Sc₂In₃Ga₃N₈ [P3m1, trigonal], substitutional Si impurity at the Ga site (site 1 of 3), 1/12 substitution
functional: HSE06
remark: doubtful: the k-mesh, or the interpolation on it, may be too coarse
calculated largest gap near E_F: 1.520 eV

CoNi₂Al₂ [I4/mmm, tetragonal]
functional: EAM (force field)
remark: doubtful: it relaxed to a cell whose proportions differ from the given one's by over 8%
elastic stiffness constant C44: 129.8 GPa
polycrystalline Poisson's ratio ν (Hill average): 0.328
v_L (polycrystal): 7.005 km/s
S-wave velocity of the polycrystalline material: 3.545 km/s
Debye temperature derived from elastic moduli: 535.4 K

Cu2SiSe3 [Imm2], (100) surface, 11.7 Å film
functional: HSE06
calculated bandgap energy: 1.03 eV

Ca₂Pd₂Bi [P4/mbm, tetragonal], (100) slab, 7.8 Å slab
functional: r2SCAN
calculated bandgap energy: 0.00 eV